We ran DFT (PBEsol) on nantokite (CuCl) (+1.5% equibiaxial strain in (110)) and found that its E_strain is 1.156 meV/atom and its average in-plane stress (tensile positive) is 0.624 GPa.
When BaAlSiH (P3m1) (-1.6% equibiaxial strain in (0001)) is calculated with DFT (PBEsol), the E_strain is 4.937 meV/atom and the average in-plane stress (tensile positive) is -2.492 GPa.
We ran DFT (PBE) on double perovskite Cs2AgAsCl6 (Fm-3m) (-1.2% uniaxial strain along [001]) and found that its E_strain is 0.349 meV/atom and its uniaxial stress σ (positive in tension) is -0.282 GPa.
We ran PET-MAD-S 1.6 (machine-learned potential) on Ca2PbSn5 (Pmmm) (+1.5% shear deformation between [100] and [001]) and found that its E_strain is 0.364 meV/atom and its stress in shear is 0.248 GPa.
When ordered Hf0.25Zr0.75S0.5Se1.5 (Pm) (-1.5% axial strain in the [010] direction) is calculated with SevenNet-0+D3(BJ) (machine-learned potential), the E_strain is 1.433 meV/atom and the uniaxial stress σ (positive in tension) is -1.311 GPa.
We ran GFN1-xTB (tight binding) on w-BN (+0.75% equibiaxial strain in (0001)) and found that its E_strain is 2.163 meV/atom and its average in-plane stress (tensile positive) is 7.692 GPa.
When Cd3SSeTe (P3m1) (-3% biaxial strain in the (11-20) plane, other dimensions held) is calculated with Stillinger-Weber (force field), the E_strain is 20.48 meV/atom and the average in-plane stress (tensile positive) is -4.050 GPa.
We ran DFT (PBEsol) on chalcopyrite CuInSe2 (-2% axial strain in the [001] direction) and found that its E_strain is 1.131 meV/atom and its uniaxial stress σ (positive in tension) is -0.715 GPa.
We ran r²SCAN+D3(BJ) on H2TeO4 (P212121) (-0.75% equibiaxial strain in (001)) and found that its E_strain is 0.400 meV/atom and its average in-plane stress (tensile positive) is -0.418 GPa.
When MnFe2Pd4Ni5 (Pmm2) (+2.4% equibiaxial strain in (100)) is calculated with MACE-MPA-0 (machine-learned potential), the E_strain is 9.861 meV/atom and the average in-plane stress (tensile positive) is 4.826 GPa.
We ran revPBE+D3(BJ) on carobbiite (KF) (+2% axial strain in the [001] direction) and found that its E_strain is 1.458 meV/atom and its uniaxial stress σ (positive in tension) is 1.191 GPa.
When In2Al4N5P (P3m1) (+1% equibiaxial strain in (0001)) is calculated with PET-MAD-S 1.6 (machine-learned potential), the E_strain is 2.277 meV/atom and the average in-plane stress (tensile positive) is 2.681 GPa.
We ran LAK on ordered Cd0.25Zn0.75O (P3m1) (+0.75% equibiaxial strain in (0001)) (remark: doubtful: it includes the strain energy of another functional's geometry) and found that its E_strain is -3.319 meV/atom.
We ran r2SCAN meta-GGA on Rb6ClBr5 (C2/m) (+1% biaxial strain in the (100) plane, other dimensions held) and found that its E_strain is 0.770 meV/atom and its average in-plane stress (tensile positive) is 0.409 GPa.
When 2H-AlN (-0.75% axial strain in the [11-20] direction) is calculated with DFT (PBE), the E_strain is 0.624 meV/atom and the uniaxial stress σ (positive in tension) is -2.437 GPa.
We ran PET-OMat-S (machine-learned potential) on MnFe2Si (Fm-3m) (-2% axial strain in the [111] direction) and found that its E_strain is 6.217 meV/atom and its uniaxial stress σ (positive in tension) is -9.253 GPa.
We ran rigid-ion Morse (force field) on MnZrO3 (R3c) (-1% biaxial strain in the (0001) plane) and found that its E_strain is 2.069 meV/atom and its average in-plane stress (tensile positive) is -2.696 GPa.
When TiNb3Co4 (P4/mmm) (under biaxial strain of +2% in the (001) plane, other dimensions fixed) is calculated with MACE-MPA-0 (machine-learned potential) (remark: doubtful: it relaxed to a cell whose proportions differ from the given one's by over 8%), the E_strain is 15.60 meV/atom and the average in-plane stress (tensile positive) is 8.502 GPa.
When La2Lu2N3F3 (Pm) (+2% equibiaxial strain in (001)) is calculated with MACE-MPA-0 (machine-learned potential), the E_strain is 5.367 meV/atom and the average in-plane stress (tensile positive) is 2.605 GPa.
When Mg3SbBi (P3m1) (+0.8% equibiaxial strain in (0001)) is calculated with MACE-MPA-0 (machine-learned potential), the E_strain is 0.772 meV/atom and the average in-plane stress (tensile positive) is 0.545 GPa.
We ran GFN1-xTB (tight binding) on a sheet of WSSe (-0.8% biaxial strain in its plane) and found that its E_strain is 1.611 meV/atom and its average in-plane stress σ2D (+ tensile, − compressive) is -1.080 N/m.
When ScNbN2O (Cmmm) (+1% axial strain in the [010] direction) is calculated with PET-OMAD-S (machine-learned potential), the E_strain is 0.668 meV/atom and the uniaxial stress σ (positive in tension) is 1.425 GPa.
When ordered Cd0.75Zn0.25S0.25Se0.75 (Cm) (+3% equibiaxial strain in (001)) is calculated with PET-OMAD-S (machine-learned potential), the E_strain is 9.604 meV/atom and the average in-plane stress (tensile positive) is 1.969 GPa.
We ran PET-OMat-S (machine-learned potential) on ordered Sc0.25In0.25Al0.25Ga0.25N (Imma) (-0.8% equibiaxial strain in (010)) and found that its E_strain is 1.881 meV/atom and its average in-plane stress (tensile positive) is -3.535 GPa.